Calculated properties

crystal & space group & method & bulk modulus [GPa] \\
\hline
Pt2TiMgSr & No. 119 & PBEsol & 95 \\
YScAuAg & F-43m & PET-MAD-S 1.6 (machine-learned potential) & 84 \\